At the r²SCAN level, a substitutional Ge impurity at the Al site in AlN (aluminum nitride) in F$\bar{4}$3m (1 in 27) (remark: doubtful) shows a net magnetic moment of the simulation cell (spin only) of 0.407 μB and a largest on-site spin moment of 0.010 μB.

According to PBE, face-centered cubic palladium(111) surface (13.4 Å film) (remark: doubtful: it includes the strain energy of another functional's geometry) has a surface energy σ of 1.44 J/m2. Measurements on Pd (fcc, Fm-3m) find a mean surface energy of 2.1 J/m².

According to revPBE, the (010) surface of LuTaO$_{4}$ (lutetium tantalate) in Pc (15.1 Å film) (remark: doubtful: it includes the strain energy of another functional's geometry) has a surface energy σ of 0.11 J/m2.

At the PBE level, Mg1 Ni1 O2(11$\bar{2}$0) surface in R$\bar{3}$m (9.0 Å film) shows a surface energy σ of 1.85 J/m2.